Calculated properties

Calculations on Mg3Te4Zn in I-42m with r2SCAN+rVV10 with independent particles and G0W0's gap yield a νd of 15.7, a spread in the absorption edge across light polarizations of 0.00 eV, an ε∞ (IPA) of 5.17, a theoretical maximum solar cell efficiency for a film 30 nm thick of 0.1 % and a linear absorption coefficient at a wavelength of 589 nm of 0.00 per μm.
Calculations on AlCsS2 in C2/c with r2SCAN+rVV10 with independent particles and HSE06's gap yield a νd of 26.8, a spread in the absorption edge across light polarizations of 0.20 eV, an ε∞ (IPA) of 3.94, a theoretical maximum solar cell efficiency for a film 500 nm thick of 0.0 % and a linear absorption coefficient at a wavelength of 589 nm of 0.00 per μm.
With r2SCAN+rVV10 with independent particles and HSE06's gap, we obtain for Ca3CdO4 in Cmmm a νd of 34.5.
With r2SCAN with independent particles and HSE06's gap, we obtain for InN2Sc in Pna21 a νd of 17.3, a spread in the absorption edge across light polarizations of 0.22 eV, an ε∞ (IPA) of 5.66, a theoretical maximum solar cell efficiency for a film 500 nm thick of 1.0 % and a linear absorption coefficient at a wavelength of 589 nm of 0.00 per μm.